Computed values

OH-terminated α-cristobalite SiO2(101) bearing 4.9 single Si–OH groups per square nanometer, Si atom (in C2H6O2Si; bonded to 2 O, and to O of the surface) of the adsorbed product of the step O-Si(nPr)(OMe)2* + H → O-Si(OMe)2* + C3H8 (earlier: Si(nPr)(OMe)3 binds at O-H and loses OMe as MeOH), 0.61 nm⁻² coverage by r2SCAN+rVV10 (remark: the product may have lower forms) -> silicon–oxygen bond length 1.64 Å, distance from adsorbate Si to the bonded surface O atom 1.62 Å, height above the topmost non-hydrogen atom of the adsorbate-free surface 1.2 Å